| formula | symmetry | case | theory | remark | result |
|---|---|---|---|---|---|
| trigonal ordered MoS1.25Se0.75 | P3m1, no. 156 | -2.4% (0001) biaxial strain | optB88-vdW | - | hole eff. mass (directional harmonic avg.) 1.281 m0 |
| monoclinic Cd2S7SeZn6 | Cm, no. 8 | -0.75% (010) biaxial strain | GGA-PBEsol | - | hole eff. mass (directional harmonic avg.) 0.427 m0; energy relative to the unstrained structure 1.015 meV atom⁻¹; avg. in-plane stress (+ = tension) -0.901 GPa |
| half-Heusler FeSbTa | F-43m, no. 216 | under uniaxial strain of +3% in the [110] direction | LDA+SOC | doubtful | hole eff. mass (directional harmonic avg.) 0.987 m0 |
| rhombohedral Bi2O6PbRu | R32, no. 155 | at 6 gigapascals | mBJ | - | hole eff. mass (directional harmonic avg.) 1.415 m0; largest single-site spin moment (m_max) 1.517 μB |
| trigonal ordered Sc0.5In0.5N | P3m1, no. 156 | - | revTPSS | doubtful | hole eff. mass (directional harmonic avg.) 0.547 m0 |
| GaAl2N3 | Immm | +0.8% uniaxial strain along [100] | GGA-PBEsol | - | hole eff. mass (directional harmonic avg.) 0.720 m0; energy relative to the unstrained structure 0.794 meV atom⁻¹; applied uniaxial stress (σ > 0 for tension) 3.765 GPa |
| tetragonal ordered Cs0.5Rb0.5Cl | P4/mmm, no. 123 | under biaxial strain of +2% in the (001) plane, other dimensions fixed | RPBE | doubtful | hole eff. mass (directional harmonic avg.) 1.857 m0 |
| ordered Hf0.5Zr0.5S2 | - | two-dimensional (2D) nanosheet, +6% in-plane biaxial strain | GGA-PBEsol | doubtful | hole eff. mass (directional harmonic avg.) 1.076 m0 |
| rhombohedral AlGaIn2O6 | R3, no. 146 | +2% (0001) biaxial strain | GGA-PBEsol | doubtful | hole eff. mass (directional harmonic avg.) 2.577 m0 |
| cubic F3Sc | - | - | r²SCAN | doubtful | hole eff. mass (directional harmonic avg.) 3.743 m0 |
| rhombohedral Li2NbO6Ta | R3, no. 146 | under uniaxial strain of -2.4% in the [11-20] direction | GGA-PBEsol | - | hole eff. mass (directional harmonic avg.) 1.862 m0; energy relative to the unstrained structure 3.847 meV atom⁻¹; applied uniaxial stress (σ > 0 for tension) -4.547 GPa |
| ZrTi2S6 | P-3m1 | on the lattice of ZrSn2S6 | r²SCAN | - | hole eff. mass (directional harmonic avg.) 0.848 m0 |
| trigonal AlLa2O6Y | P3m1, no. 156 | - | GGA-PBE | - | hole eff. mass (directional harmonic avg.) 3.810 m0 |
| rhombohedral KNbSe3 | R3m, no. 160 | - | r²SCAN | - | hole eff. mass (directional harmonic avg.) 0.517 m0 |
| monoclinic Cl4Cs3La3Si2 | Cc, no. 9 | - | GGA-PBE | - | hole eff. mass (directional harmonic avg.) 2.195 m0; shear modulus (VRH average) 7.21 GPa; polycrystalline Young's modulus (Hill) 19.04 GPa |
| rhombohedral In3O6Sc | R32, no. 155 | - | GGA-PBEsol | doubtful | hole eff. mass (directional harmonic avg.) 1.997 m0 |